Simulation summary

wurtzite gallium nitride, Ca–S complex (Ca_{Ga}–S_{N}), charge +1, spin 1/2, about Cs symmetry, nucleus: S with 3 Ga at 2.23 to 2.24 Å and 1 Ca at 2.53 Å, part of the defect, 3.55 Å from the atom with the most spin by DD-PBE0 on HSE06 geometries → CQ(³³S) 11.0 MHz, Voronoi spin population of the atom 0.004 electrons